DFT results

Calculations on CuGaI4 (space group No. 82) with DFT (r2SCAN) yield a bulk elastic modulus of 9 GPa.
With DFT (r2SCAN), we obtain for TaRu3 (space group No. 221) an atomic volume of 14.5 Å³ per atom.